DFT results

According to HSE06, the selenium-zinc pair (SeSi–ZnSi) in diamond cubic elemental silicon in #227 (charge state +1, total spin 1/2, point group approx. Cs) (remark: probably depends on the cell's size) has an integrated spin density summed over all Se sites of 0.01 electrons, an integrated spin density summed over all Si sites of 0.88 electrons and an integrated spin density summed over all Zn sites of 0.12 electrons.